Simulation summary

GaN, copper incorporated on the gallium sublattice (Cu_{Ga}), total magnetic moment 3 μB for q = +1 and 2 μB for q = 0 by hybrid DFT (HSE06) => transition level above valence band (+1/0) 0.30 eV, transition level below conduction band (+1/0) 2.91 eV
Ge(001)-2x1:Cl, reaction GeH4(g) + Cl* → H* + GeH3Cl(g) (exchange with a surface group; the two bonds swap partners) at a surface Sn atom next to Ge, surface supercell of 2.56 nm² by RPBE//r2SCAN+rVV10 (remark: not checked against measurements) => adsorption energy before reaction (negative if bound) 0.34 eV, reaction energy (from the separated reactants to the separated products) 0.07 eV, reaction energy (from the separated reactants to the adsorbed products, before desorption) 0.85 eV, desorption energy of the gaseous product -0.78 eV
reaction Ru(CH2CHCHCH2)(PhEt)(g) + 2 N2H4(g) → Ru(s) + PhEt(g) + 4 HCN(g) + 5 H2(g), PhEt: ethylbenzene by CCSD(T) with measured sublimation enthalpies => reaction enthalpy at 298 K 1.71 eV
the reaction Mo(NH2)(Cp)* → Mo(NH2)* + (Cp)* on Mo/N-terminated β-Mo2N(001) by optB88-vdW//rev-vdW-DF2 (remark: this method puts whole depositions too far uphill) => reaction energy (each species adsorbed separately) 0.82 eV
LuRhIn (Pnma), geometry optimized at the r²SCAN level, axis convention b < a < c by PBEsol + Boltzmann transport with a constant relaxation time (remark: the same calculation in r2SCAN missed its lab check on Hall coefficients for a constant mean free path; so anisotropic that a polycrystal's value can lie far from the mean) => ordinary weak-field Hall coefficient at 295 K (negative if electron-like) (field along a) 3.64 ×10⁻¹⁰ m³/C, ordinary weak-field Hall coefficient at 295 K (negative if electron-like) (field along b) 4.97 ×10⁻¹⁰ m³/C, ordinary weak-field Hall coefficient at 295 K (negative if electron-like) (field along c) 3.39 ×10⁻¹⁰ m³/C, ordinary weak-field Hall coefficient at 295 K (negative if electron-like) (averaged over directions) 4.00 ×10⁻¹⁰ m³/C
InGaZnO₄ in the amorphous phase, O atom (bonded to 1 In, 1 Ga and 2 Zn at 1.85 to 2.22 Å), quenched, defect-free, sample ID 6 by LAK on r2SCAN geometries (remark: such values missed their lab check; a learned potential made the glass) => quadrupole coupling C_Q of ¹⁷O 2.57 MHz
the transition state of the gas-phase ligand exchange MoBr4 + SiH2Cl2 → MoBr3Cl + SiH2BrCl, triplet path by ωB97X-D3(BJ) => magnitude of the imaginary frequency 130 cm-1, total Hirshfeld charge on the first reactant's atoms 0.07 e, net spin population on the first reactant's atoms 1.93
a single Ni adatom on monolayer 1T-SnS2, including any reaction with the surface by rev-vdW-DF2 (remark: the same calculation in r2SCAN+rVV10 missed its lab check; it reacts with the surface, and a lower structure may well be missing; the program warned about an electronic state) => binding energy against the free atom (positive if bound) 4.65 eV